DFT results

Task: estimate the LAK on r2SCAN geometries result for an O atom (bonded to 1 In and 3 Zn; 2.86 Å from the defect) at interstitial H (charge -1; as a hydroxyl; nearest metals Zn at 2.4 Å, Zn at 2.7 Å, Zn at 2.7 Å, In at 2.8 Å and In at 2.9 Å) in amorphous In-Zn oxide (In:Zn = 1:3) (remark: such values missed their lab check; a learned potential made the glass; it may ionize in a larger cell; metals trap two of the electrons, and in HSE06 such forms are almost never as stable as charge +1; includes a lasting rearrangement of the glass).
Answer: C_Q(¹⁷O) 1.78 MHz

Q: What does HSE06 on r2SCAN geometries give for an O atom (bonded to 2 Ga and 1 Zn; 3.70 Å from the defect) at interstitial H (charge +1; as a hydroxyl; nearest metals Ga at 2.4 Å, Ga at 2.4 Å, Ga at 2.6 Å, Zn at 2.7 Å and Zn at 3.1 Å) in amorphous Ga-Zn oxide (Ga:Zn = 5:1) (remark: such values missed their lab check; a learned potential made the glass)?
A: The C_Q(¹⁷O) is 3.85 MHz.